DFT results

r2SCAN run on CuFeOSe (11-20) surface (No. 156), film 7.0 angstroms in thickness (remark: not the ground state; doubtful: it includes the strain energy of another functional's geometry) finished: surface energy = 0.1 J/m²
PBE run on Sn3Y (111) surface (No. 221), film 5.3 angstroms in thickness (remark: doubtful: it includes the strain energy of another functional's geometry) finished: surface energy = 0.4 J/m²
MACE-MPA-0 (machine-learned potential) run on CsGaS2-mC16 (C2/c), (001) surface, 8.3 Å film finished: surface energy = 0.4 J/m²
PBE run on HfO6SnSr2 (100) surface (No. 87), film 11.5 angstroms in thickness finished: surface energy = 1.1 J/m²
PBEsol run on ordered Hf0.5Zr0.5N (110) surface (No. 123), film 6.8 angstroms in thickness finished: surface energy = 1.7 J/m²
r2SCAN run on TiAl (P-6m2), (11-20) surface, 4.3 Å film (remark: doubtful: it includes the strain energy of another functional's geometry) finished: surface energy = 1.6 J/m²
PBEsol run on dinickel boride (Ni2B) (No. 140), (101) surface, film 6.4 angstroms in thickness finished: surface energy = 2.7 J/m²
revPBE+D3(BJ) run on chalcopyrite magnesium silicon arsenide (110) surface (No. 122), film 4.2 angstroms in thickness (remark: doubtful: it includes the strain energy of another functional's geometry) finished: surface energy = 0.9 J/m²
PET-OMat-S+D3(BJ) (machine-learned potential) run on zinc(II) oxide (ZnO) (No. 216), (110) surface, film 6.5 angstroms in thickness finished: surface energy = 1.2 J/m²
r2SCAN run on CrMoN4W2 (010) surface (No. 8), film 7.1 angstroms in thickness (remark: doubtful: it includes the strain energy of another functional's geometry) finished: surface energy = 2.2 J/m²
PBEsol run on indium(III) nitride (InN), (11-20) surface, film 7.1 angstroms in thickness (remark: doubtful: it includes the strain energy of another functional's geometry) finished: surface energy = 1.4 J/m²
PBEsol run on PtRh (10-10) surface (No. 166), film 5.5 angstroms in thickness finished: surface energy = 2.4 J/m²
r2SCAN run on low cristobalite (silicon dioxide), (001) surface, film 12.0 angstroms in thickness (remark: doubtful: it includes the strain energy of another functional's geometry) finished: surface energy = 2.3 J/m²; vs experimental value: SiO2 (phase not stated): mean surface energy = 0.3 J/m²
PBE+D3(BJ) run on chalcopyrite copper indium diselenide (110) surface (No. 122), film 4.2 angstroms in thickness (remark: doubtful: it includes the strain energy of another functional's geometry) finished: surface energy = 0.5 J/m²
PET-OMAD-S (machine-learned potential) run on Al3CuPt (11-20) surface (No. 156), film 8.5 angstroms in thickness finished: surface energy = 1.3 J/m²
LDA run on GaAlPSb (R3m), (11-20) surface, 8.3 Å film (remark: doubtful: it includes the strain energy of another functional's geometry) finished: surface energy = 0.7 J/m²
PBE run on SrAg4As2 (R-3m), (10-11) surface, 11.8 Å film finished: surface energy = 0.9 J/m²
PBE run on hcp Ni (P63/mmc), (10-10) surface, 4.3 Å film finished: surface energy = 1.9 J/m²; vs experimental value: Ni (Fm-3m): mean surface energy = 1.86 J/m²
vdW-DF2 run on AuInPdPt (110) surface (No. 25), film 7.1 angstroms in thickness finished: surface energy = 0.7 J/m²
PBE run on tetragonal cesium superoxide (001) surface, film 14.3 angstroms in thickness finished: surface energy = 0.1 J/m²
PBE run on P2TaV (010) surface (No. 44), film 6.6 angstroms in thickness finished: surface energy = 2.6 J/m²
r2SCAN+D3(BJ) run on niobium(V) oxide (Nb2O5) (No. 59), (010) surface, film 6.4 angstroms in thickness finished: surface energy = 0.9 J/m²
r2SCAN run on ordered PtS0.5SeTe0.5 (010) surface (No. 8), film 7.6 angstroms in thickness (remark: doubtful: it includes the strain energy of another functional's geometry) finished: surface energy = 1.0 J/m²
PBEsol+D3 run on zinc-blende AlP (F-43m), (110) surface, 17.4 Å film (remark: doubtful: it includes the strain energy of another functional's geometry) finished: surface energy = 1.2 J/m²